Calculated properties

formula	system	functional	remark	net number of Ni atoms deposited per unit area per cycle at 200 °C [atoms/nm²]	net number of Si atoms deposited per unit area per cycle at 200 °C [atoms/nm²]
thermal ALD of NiSi on Ni/Si-terminated NiSi(010) (axes b < a < c) from NiCp(NO), then Si2Cl6, then H2	doses: 10 Pa for 2 s then 100 Pa for 10 s then 100 Pa for 10 s, with 5 s purges	a mean-field microkinetic model on rev-vdW-DF2 (worse than guessing on published processes)	this model missed its lab check; growth from the precursor alone may be false; the model has no sink for the precursor's carbon, so any that stays limits growth; saturation is unsure, as dense layers rebuild the surface; no growth of NiSi, with solid SiO2 favoured; that may be false, as this functional puts deposition too far uphill; not yet steady	0.00	0.00